Computed values

| compound | space group | theory | energy of mixing from AlP and AlAs in the F-43m structure [meV/atom] |
|---|---|---|---|
| ordered AlAs0.5P0.5 | P-4m2, No. 115 | r²SCAN+D3(BJ) | 6.808 |